DFT results

Formula; Symmetry; Case; Functional; Result
Hf3Zr4N7; C2/m, #12; -; r2SCAN+D3(BJ)-ATM; D(E) averaged from about 0.4 eV below to about 0.4 eV above E_F 0.311 states/eV per atom
Co2NiAl5; R-3m, #166; Hg incorporated on the Al sublattice (site 3 of 3), 5% Hg; r²SCAN; "D(E) averaged from about 0.4 eV below to about 0.4 eV above E_F 0.620 states/eV per atom; DOS spin polarization near E_F -51.63 %; total magnetization of the cell 16.59 μ_B; maximum local spin moment 1.792 μ_B"
D019 WCo3; P63/mmc, #194; Ti incorporated on the Co sublattice, 1 in 18; r²SCAN; "D(E) averaged from about 0.4 eV below to about 0.4 eV above E_F 0.668 states/eV per atom; DOS spin polarization near E_F 8.63 %; total magnetization of the cell 8.697 μ_B; maximum local spin moment 0.996 μ_B"
Ba2ScPbO6; Fm-3m, #225; neutral antisite Sc on the Ba sublattice, 30-atom cell; GGA-PBEsol; D(E) averaged from about 0.4 eV below to about 0.4 eV above E_F 0.719 states/eV per atom
C14 TiCr2; -; -; BEEF-vdW; D(E) averaged from about 0.4 eV below to about 0.4 eV above E_F 0.805 states/eV per atom
Sr2Pd (001); Pnma, #62; 19.3 Å film; HSE06; D(E) averaged from about 0.4 eV below to about 0.4 eV above E_F 0.475 states/eV per atom
Y8TeSeS8; P-1, #2; -; BEEF-vdW; D(E) averaged from about 0.4 eV below to about 0.4 eV above E_F 0.379 states/eV per atom
Sr3Pt4Ga7; P-1; neutral Ga vacancy (5-fold site), 28-atom cell; r2SCAN+SOC; D(E) averaged from about 0.4 eV below to about 0.4 eV above E_F 0.403 states/eV per atom
Ti3Te5; P-1, #2; -; GGA-PBEsol; D(E) averaged from about 0.4 eV below to about 0.4 eV above E_F 0.658 states/eV per atom
La3Pt7Ag2; C2/m, #12; Au incorporated on the Ag sublattice, 1 in 6; r²SCAN; D(E) averaged from about 0.4 eV below to about 0.4 eV above E_F 0.529 states/eV per atom
Ta3Pd2; I4/mmm, #139; neutral Pd vacancy, 25-atom cell; LDA; D(E) averaged from about 0.4 eV below to about 0.4 eV above E_F 0.773 states/eV per atom
CaCuSn; P31m, #157; neutral Sn vacancy, 27-atom cell; r2SCAN+SOC; D(E) averaged from about 0.4 eV below to about 0.4 eV above E_F 0.491 states/eV per atom